{"formula": "diamond cubic elemental silicon", "case": "point defect Ir_Si, charge 0, spin 1/2, about C3v symmetry, nucleus: Si with 1 Ir at 2.34 Å and 3 Si at 2.35 Å, 2.34 Å from the atom with the most spin", "xc": "r2SCAN on HSE06 geometries", "spin density integrated over the atom's Voronoi cell [electrons]": 0.185}
{"formula": "monoclinic HfO2", "sg": "P21/c", "case": "Si on Hf's site next to a vacancy of O, charge +1, spin 1/2, on the O site with 3 Hf at a mean 2.08 Å, about C1 symmetry, nucleus: Hf with 7 O at 2.02 to 2.36 Å, 3.46 Å from the atom with the most spin", "xc": "PBEsol on HSE06 geometries", "remark": "this charge is never the stable one", "spin density integrated over the atom's Voronoi cell [electrons]": 0.005}
{"formula": "quartz (silicon(IV) oxide)", "sg": "P3_221, No. 154", "case": "F_i–H_i center, charge +1, spin 1/2, about C1 symmetry, nucleus: Si with 4 O at 1.59 to 1.69 Å, 1.69 Å from the atom with the most spin", "xc": "DD-PBE0 on HSE06 geometries", "remark": "HSE06, which gave the structure, may spread the hole too far", "spin density integrated over the atom's Voronoi cell [electrons]": -0.008}
{"formula": "4H-carborundum", "case": "v_Si–H_i center, 4H polytype, charge -2, spin 1/2, on the quasi-cubic site of Si, about C1 symmetry, nucleus: Si with 4 C at 1.84 to 1.90 Å, 1.84 Å from the atom with the most spin", "xc": "hybrid DFT (HSE06)", "spin density integrated over the atom's Voronoi cell [electrons]": 0.014, "PAW-sphere s spin population of the atom [electrons]": -0.003, "p-projected spin magnetization within the atom's PAW sphere [electrons]": -0.008, "d contribution to the site's PAW-sphere spin magnetisation [electrons]": 0.013}
{"formula": "β-Si3N4", "sg": "P63/m", "case": "Cr on Si's site, charge 0, spin 1, about Cs symmetry, nucleus: Si with 4 N at 1.71 to 1.74 Å, 2.94 Å from the atom with the most spin, mean of 4 alike", "xc": "r2SCAN on HSE06 geometries", "spin density integrated over the atom's Voronoi cell [electrons]": 0.008}
{"formula": "disilicon dinitride oxide", "sg": "Cmc2_1, No. 36", "case": "O_N–v_Si center, charge -2, spin 1/2, about C1 symmetry, nucleus: Si with 3 N at 1.64 to 1.77 Å and 1 O at 1.65 Å, 3.08 Å from the atom with the most spin", "xc": "hybrid DFT (HSE06)", "spin density integrated over the atom's Voronoi cell [electrons]": -0.003, "PAW-sphere s spin population of the atom [electrons]": -0.001, "p-projected spin magnetization within the atom's PAW sphere [electrons]": -0.001, "d contribution to the site's PAW-sphere spin magnetisation [electrons]": 0.001}